Computed values

## LaYNb2O8 (C2), +4.5% shear strain between [100] and [010]
DFT-PBEsol results
hole eff. mass (directional harmonic avg.): 1.808 m₀
strain-induced change in total energy: 4.324 meV per atom
shear component of the stress tensor: 2.369 GPa